When W2Co3Al [P4/mmm] is calculated with vdW-DF-C09, the DOS near EF (about ±0.2 eV) is 0.497 states/eV per atom.